Compound; Symmetry; Case; Functional; Remark; Result
bare Ru(0001); -; "reaction Ru(EtCp)2 → C14H17Ru* + H* (by C-H scission; Ru(EtCp)2 = bis(ethylcyclopentadienyl)ruthenium) at a full inhibitor layer of iodoethane (bound by EtI → C2H4* + I* + ½ H2; 2.5 per nm²), less one molecule per cell,, 1.57 nm² cell"; rev-vdW-DF2//r2SCAN+rVV10; not checked against measurements; "ETS − E(separated reactants) -0.74 eV; ΔE‡ (from the adsorbed state) 0.25 eV; inhibitor-induced shift in transition-state energy (inhibited minus uninhibited surface, each at its best site) 1.10 eV; reaction energy before product desorption, relative to the separated reactants -1.53 eV"
F⁺ fragment ion production via e⁻ + YF2 → YF + F⁺ + 2e⁻ in the gas phase; -; -; CCSD(T)//ωB97X-D3(BJ); not checked against measurements; reaction threshold energy from thermochemistry at 0 K 23.50 eV
78° asymmetrical (1 -3 -1)/(-4 2 -1) grain boundary of RhSi (MnP structure); -; -; PBEsol + Landauer transport; "the same calculation in r2SCAN missed its lab check on pure metals' clean boundaries; a lower structure may exist"; "AR 5.09 fΩ m²; average reflection probability R for electrons incident from the (1 -3 -1) grain 70.6 %; average reflection probability R for electrons incident from the (-4 2 -1) grain 56.3 %; area-normalised Landauer conductance, G/A 0.1245 ×10¹⁵ S/m²"
GaP; -; Mg_i center, minimum-energy geometry along the jump path; DFT-PBEsol; not checked against measurements; "trace of the relaxation volume tensor for q = +2, EF at the VBM 20.1 Å³; trace of the relaxation volume tensor for q = +2, EF at the CBM 13.4 Å³"
uncharged aqueous species [OsO4]; -; singlet, tetrahedral structure; ωB97M-V/SMD//B3LYP-D4 with no outer waters; -; "HOMO energy -12.229 eV; lowest unoccupied molecular orbital (LUMO) energy (state may be diffuse) -1.746 eV; continuum solvation free energy ΔG_solv -42.8 kJ mol⁻¹; electric dipole moment (μ) 0.00 D"
a-GaZnO (Ga:Zn = 1:1); -; "O atom (bonded to 2 Ga and 1 Zn; 2.69 Å from the defect) at an O vacancy holding one H (charge -1; as H on metal; the missing O was bonded to 3 Ga; nearest metals Ga at 1.8 Å, Ga at 1.9 Å, Ga at 2.3 Å, Zn at 3.1 Å and Zn at 3.2 Å)"; HSE06 on r2SCAN geometries; "such values missed their lab check; a learned potential made the glass; metals trap two of the electrons, and in HSE06 such forms are almost never as stable as charge +1"; ¹⁷O C_Q 3.43 MHz
pair of neutral Tc and I atoms in vacuum; -; lowest electronic state found, head-on collision, vs. center-of-mass energy; scalar-relativistic PBE0; not checked against measurements; "minimum internuclear distance at a collision energy of 1000 eV 0.712 Å; minimum internuclear distance at a collision energy of 3000 eV 0.512 Å"
non-crystalline InGaZnO4 formed by cooling at 3 kelvin per picosecond; -; "O atom (neighbours Ga at 1.88 Å (which has 4 O), Ga at 1.94 Å (4 O), Zn at 2.18 Å (4 O), In at 2.31 Å (5 O); 2.68 Å from the defect) at an O vacancy (charge +2; the missing O was bonded to 1 In, 2 Ga and 1 Zn; nearest metals In at 2.2 Å, Zn at 2.4 Å, Ga at 2.5 Å, Ga at 2.8 Å and In at 3.1 Å), broadened by 1 eV, energy scale aligned to the experimental peak of ZnO"; r2SCAN with half a core hole; "not checked against measurements; a learned potential made the glass"; "cross section at the 1st of 3 maxima in the O K-edge NEXAFS spectrum 1.20 Mb; σ_abs at O K-edge peak 2 of 3 0.97 Mb; oxygen K-edge X-ray absorption cross section at peak 3 of 3 0.52 Mb"
the gas-phase ion-pair formation e⁻ + Fe(PF3)2 → Fe(PF3)⁺ + PF3⁻ + e⁻; -; -; B2GP-PLYP-D3(BJ)//ωB97X-D3(BJ); "not checked against measurements; spin-contaminated"; reaction threshold energy from thermochemistry at 0 K 7.86 eV
monoclinic HfO2(-111) hydroxylated to 2.3 bridged and 2.3 terminal OH groups/nm²; -; "surface O atom (bonded to H and Hf, and to Si of the adsorbate; donating an H bond to Cl; 0.1 Å above the adsorbate-free surface's top heavy atom) beside reacted SiCl4 (split into Cl3Si (on Hf and O) and Cl (on Hf)), surface concentration Γ = 0.76 nm⁻²"; r2SCAN+rVV10; other products may be lower; "O-H bond distance 0.99 Å; O-Hf bond distance 2.17 Å; substrate–adsorbate bond distance d(O–Si) 1.69 Å; H···Cl distance as donor D in D–H···Cl 2.13 Å"
the gas-phase dissociative ionization e⁻ + BH2(PH3) → BH2⁺ + PH3 + 2 e⁻; -; -; ωB97M-V//ωB97X-D3(BJ); not checked against measurements; reaction threshold energy from thermochemistry at 0 K 9.65 eV
gaseous SiH2(NH2); -; name: amidodihydridosilicon; ωB97X-D3(BJ); -; "Si–H distance (center to ligand) 1.491 Å; d(Si–N) 1.727 Å; H–Si–H valence angle 111 °; H–Si–N angle 107 °"
cyclo[CH2CH2CH2CH2CH2CH] adsorbate on the Si-terminated (110) surface of Mo5Si3; -; -; rev-vdW-DF2; -; "nearest surface Si distance from adsorbate C 1.94 Å; length of the longest C-C bond within the adsorbed species 1.54 Å"
AlN(0001) with θ(NH2) = 0.75 and θ(NH3) = 0.25 per top-layer Al atom; -; reaction MoCl5 → MoCl4(NH)* + Cl* (in which its Mo-Cl bond parts, with what it took from the surface in brackets), 1.00 nm² supercell, gas pressure 10 Pa; transition-state theory on r2SCAN+rVV10; "this method missed its lab check on sticking probabilities; includes a surface proton's move; other bonds change too; the polar slab has an unscreened field; with estimated vibrations"; "log10 A (s⁻¹), reaction from the adsorbed state, 250 °C 13.6; log10 of the rate constant from the adsorbed state in s⁻¹ at 250 °C -1.1"
e + SeCl(NCO) → NCO + SeCl+ + 2e (dissociative ionization, gas phase); -; -; PBE0-D3(BJ)//ωB97X-D3(BJ); not checked against measurements; reaction threshold energy from thermochemistry at 0 K 11.78 eV
adsorbate-free Mo(110); -; one impact of a neutral 5 eV F atom, normal incidence, aimed 0.1 Å from the topmost Mo atom, impact parameters 0.10 Å to top-layer Mo and 1.47 Å to Mo lying 2.1 Å below the top, slab temperature 0 K, depth measured from the topmost host atom (negative above it); r2SCAN molecular dynamics; "the total energy wasn't well conserved; one trajectory, not a mean"; "projectile kinetic energy at 1.1 fs 7.26 eV; projectile kinetic energy at 8.1 fs 8.68 eV; projectile kinetic energy at 14.6 fs 9.16 eV; projectile kinetic energy at 21.1 fs 0.04 eV; projectile kinetic energy at 26.3 fs 5.07 eV; projectile kinetic energy at 34.7 fs 5.06 eV"
a-In–Ga–Zn–O with cation ratio In:Ga:Zn = 10:1:1; -; O atom (bonded to 4 In at 2.09 to 2.28 Å), pristine, quenched model 1; r2SCAN with semicore states; "such values missed their lab check; a learned potential made the glass"; ¹⁷O C_Q -2.70 MHz
4H-SiC; -; Vac_Si–O_C complex, hexagonal C site plus cubic (k) Si site, M(q = +1) = 1 μ_B, M(q = 0) = 2 μ_B; HISS; "may be a broken-symmetry spin state; such values missed their lab check"; "emission FWHM at 0 K for electron capture in charge state +1 0.33 eV; emission linewidth at 0 K for hole capture by the 0 charge state 0.40 eV"
wurtzite InN; P63mc; Ti on In's site, with the pure elements as reservoirs; rev-vdW-DF2 with HSE06 band edges; "an unsure finite-size correction; not checked against measurements"; "midgap formation energy -4.55 eV; most stable charge state with the Fermi level at midgap 1 e"
fluorinated α-Al2O3(0001), with 15.3 bridging F per nm², after adsorbing 1.5 HF per nm²; -; reaction HF(g) → HF(surface, split or whole), 1.37 nm² cell; rev-vdW-DF2//r2SCAN+rVV10; "not checked against measurements; a rebuilt layer, which a real surface needn't reach"; "ΔEr averaged over coverage from 0 to this value -0.50 eV; mean reaction energy between 0.7 nm⁻² and this coverage -0.89 eV"
pair of neutral Sn and Au atoms in vacuum; -; lowest electronic state found, head-on collision, vs. center-of-mass energy; scalar-relativistic CCSD(T); not checked against measurements; "minimum internuclear distance at a collision energy of 1 eV 1.983 Å; minimum internuclear distance at a collision energy of 3 eV 1.903 Å; minimum internuclear distance at a collision energy of 10 eV 1.742 Å; minimum internuclear distance at a collision energy of 30 eV 1.536 Å; minimum internuclear distance at a collision energy of 100 eV 1.273 Å; minimum internuclear distance at a collision energy of 300 eV 1.020 Å"
the gas-phase ion-pair formation e⁻ + BCl2(O2CH) → BCl(O2CH)⁺ + Cl⁻ + e⁻; -; -; B2GP-PLYP-D3(BJ)//ωB97X-D3(BJ); not checked against measurements; reaction threshold energy from thermochemistry at 0 K 8.41 eV
a-In–Ga–Zn–O with cation ratio In:Ga:Zn = 5:1:3; -; "O atom (bonded to 2 In and 2 Zn; 3.15 Å from the defect) at an O vacancy (charge 0; the missing O was bonded to 3 In; nearest metals In at 2.0 Å, Zn at 2.2 Å, In at 2.4 Å, In at 2.5 Å and In at 2.9 Å)"; DFT-r2SCAN; "such values missed their lab check; a learned potential made the glass; the structure isn't a minimum in HSE06; it may ionize in a larger cell"; "¹⁷O C_Q 3.08 MHz; quadrupolar asymmetry parameter ηQ 0.34"
Ge wet-etch step modeled by Ge-Ge cleavage of the Ge(GeH3)(OH)2-GeH3 cluster with F⁻(aq); -; reactants plus 3 explicit H2O, etchant conc. 1 M, direct non-adduct route; ωB97M-V/SMD//B3LYP-D4; "this method missed its lab check; the change with temperature is unreliable; ωB97M-V's barriers for Ge and SiGe are far above those from measured etch rates"; "ΔG‡ at 80 °C (maximum rise in G from the reactants or any prior minimum) 129.3 kJ mol⁻¹; log10(k_Eyring/s⁻¹) per bond at 80 °C with 1 mol/L etchant -6.3"
α-Si3N4; P31c; P_i center; G₀W₀@r2SCAN + r2SCAN relaxation energies; "a lower state may be missing; the host's gap may be too narrow; not converged with the cell's size; not checked against measurements"; "(+2/+1) level relative to the valence band maximum 2.11 eV; (+1/0) level relative to the valence band maximum 2.90 eV; (0/-1) level relative to the valence band maximum 3.73 eV; (-1/-3) level relative to the valence band maximum 5.30 eV"
gas-phase reaction SnMe3(CH2Ph) → SnMe3 + CH2Ph; -; -; a collision-limit estimate on PBE0-D3(BJ); not checked against measurements; "log10 of the upper limit to the high-pressure-limit rate constant (s⁻¹) at 200 °C -6.7; log10 of the upper limit to the high-pressure-limit rate constant (s⁻¹) at 300 °C -2.1; log10 of the upper limit to the high-pressure-limit rate constant (s⁻¹) at 400 °C 1.1"
alpha-quartz SiO2; P3221; Mg on Si's site next to N on O's site, charge +2, C1 symmetry, local vibrational mode: the only one, mainly a stretch of O-N; DFT-r2SCAN; "its lab check passed, but had no case like this; may lie within the host's longitudinal optical band"; "harmonic wavenumber ν̃ 1270 cm-1; harmonic LVM frequency (defect nitrogen as ¹⁵N instead of ¹⁴N) 1251 cm-1; harmonic frequency ω with an O atom 1.28 Å away from the defect's N labeled as ¹⁸O instead of ¹⁶O 1243 cm-1"
Ga–As oxidation by Br2(aq) in GaAs modeled as the GaCl2(H2O)-AsH2 cluster; -; stepwise oxidation mechanism, 3 additional explicit waters, etchant concentration 1 mol/L; r2SCAN-D4/SMD//B3LYP-D4; "this method missed its lab check; in ωB97M-V/SMD it lies below a neighboring minimum, so is no barrier from that side; includes the metal's uptake of water; the metal may hold too few waters"; ΔG(TS5) vs. separated reactants (H transfer, 25 °C) -133.7 kJ mol⁻¹
Si–N scission reaction between F⁻ and a water-solvated silicon nitride cluster (Si(NH2)(OH)2-NHSiH3); -; 1 M etchant, 3 more waters treated explicitly, associative channel; PBE0-D3(BJ)/SMD//B3LYP-D4; "this method missed its lab check; in ωB97M-V/SMD it lies below a neighboring minimum, so is no barrier from that side"; ΔG(TS4) vs. separated reactants (Si–N cleavage, 25 °C) 49.5 kJ mol⁻¹
the gas-phase ion-pair formation e⁻ + CrO2H(OiPr) → CrO2H⁻ + OiPr⁺ (rearranged) + e⁻; -; -; PBE0-D3(BJ)//ωB97X-D3(BJ); "not checked against measurements; the double hybrid and the other functionals disagree"; reaction threshold energy from thermochemistry at 0 K 6.06 eV
the reaction SiHOCH3* → CH3O* + SiH* on Si-terminated NbSi2(10-12); -; -; RPBE//rev-vdW-DF2; the surface itself rearranges; forward barrier Ea,fwd, referenced to the adsorbed reactant 0.30 eV
perovskite-type SrTiO3; -; (111) film at +0.5% biaxial strain, space group Cc, pseudocubic axes a ≤ b ≤ c; PBEsol on r2SCAN+rVV10 geometries; "this method missed its lab check; its symmetry isn't settled"; "optical dielectric constant along the a axis 6.16; high-frequency relative permittivity ε∞ in the b direction 6.18; ε∞ (E ∥ c) 6.18"